Calculated properties

[LAK with a full core hole on r²SCAN geometries] underdense amorphous InGaZnO4 of density 5.53 g/cm³, O atom (neighbours Ga at 1.87 Å (which has 4 O), Zn at 1.89 Å (4 O), In at 2.06 Å (5 O); 3.23 Å from the defect) at an O vacancy (charge 0; the missing O was bonded to 1 Ga and 3 Zn; nearest metals Zn at 1.7 Å, Ga at 1.8 Å, Zn at 2.2 Å, Zn at 3.3 Å and Zn at 3.5 Å) (remark: such values missed their lab check; a learned potential made the glass): O K-edge absorption onset shift relative to the same atom without the defect = -0.88 eV, O K-edge absorption centroid shift relative to the same atom without the defect = 0.25 eV
[r²SCAN with half a core hole] amorphous 3:2:1 indium-gallium-zinc oxide, O atom (neighbours Ga at 1.84 Å (which has 4 O), Zn at 2.14 Å (6 O), In at 2.27 Å (5 O), In at 2.31 Å (6 O); 3.29 Å from the defect) at an O vacancy (charge +2; the missing O was bonded to 2 In, 1 Ga and 1 Zn; nearest metals Zn at 2.5 Å, In at 2.8 Å, Ga at 2.8 Å, In at 3.3 Å and In at 3.5 Å) (remark: such values missed their lab check; a learned potential made the glass; includes a lasting rearrangement of the glass): O K-edge absorption onset shift relative to the same atom without the defect = 0.04 eV, O K-edge absorption centroid shift relative to the same atom without the defect = 0.08 eV